Calculated properties

PBEsol+DMFT predicts that a VW(0 0 1) slab (Imma) (4.3 Å thin film) has a largest screened d-shell local moment in the paramagnetic phase of 0.271 Bohr magnetons, a maximum instantaneous local moment of a d shell of 1.847 Bohr magnetons and a quasiparticle mass enhancement factor m*/m_b of 1.170.
PBEsol+DMFT predicts that Y2Co12P7 (P-6) has a largest screened d-shell local moment in the paramagnetic phase of 0.449 Bohr magnetons and a maximum instantaneous local moment of a d shell of 1.473 Bohr magnetons.
PBEsol+DMFT gives a phosphorus substitutional on arsenic (3-fold site) in Tb2NiAs2 (P63/mmc) (1 out of 12) a largest screened d-shell local moment in the paramagnetic phase of 0.032 Bohr magnetons and a maximum instantaneous local moment of a d shell of 0.969 Bohr magnetons.
PBEsol+DMFT predicts that a neutral sulfur vacancy in Ti3CoS6 (R-3) (30-atom host supercell) has a largest screened d-shell local moment in the paramagnetic phase of 0.928 Bohr magnetons and a maximum instantaneous local moment of a d shell of 1.604 Bohr magnetons.